| Crystal | Symmetry | Theory | Remark | Result |
|---|---|---|---|---|
| ZnF2(110) with a MoP2(010) overlayer | - | r2SCAN+rVV10 | - | d_min (film–substrate) 2.12 Å; dipole potential step across the interface -0.870 eV |
| CsSO3F | P21/c | r2SCAN+rVV10 | - | computed E_gap 6.3 eV |
| SrSnO3/BaxCa1−xHfO3 (x = 0.5) heterojunction on a (001) LaScO3 substrate | - | a dielectric-dependent hybrid with spin–orbit coupling | this method failed a lab check: barrier for electrons | conduction band step from SrSnO3 to Ba0.5Ca0.5HfO3 1.91 eV |
| AlP(110) with a TiAl3(112) overlayer | - | r2SCAN+rVV10 | - | d_min (film–substrate) 2.44 Å; dipole potential step across the interface -0.441 eV |
| triclinic HfZrO4(101) [baddeleyite (-101)] with a SiTe2(10-10) overlayer, fit 2 | - | r2SCAN+rVV10 | - | d_min (film–substrate) 1.61 Å; dipole potential step across the interface -0.0332 eV |
| AgCuS(010) with a SiSe2(110) overlayer | - | r2SCAN+rVV10 with HSE06 band edges | - | valence band step from AgCuS to SiSe2 -1.01 eV; conduction band step from AgCuS to SiSe2 0.514 eV |
| InP(100) with a Ba2PbO4(001) overlayer | - | r2SCAN+rVV10 with HSE06 band edges | - | valence band step from InP to Ba2PbO4 -1.93 eV; conduction band step from InP to Ba2PbO4 -0.898 eV |
| Si2CN4(100) with a ZnWO4(010) overlayer | - | r2SCAN+rVV10 | - | work of separation 1.31 J/m²; d_min (film–substrate) 1.69 Å; dipole potential step across the interface -1.08 eV |